{"compound": "Ta4Re", "space_group": "I4/m", "method": "PBEsol", "formation energy [eV per atom]": -0.19}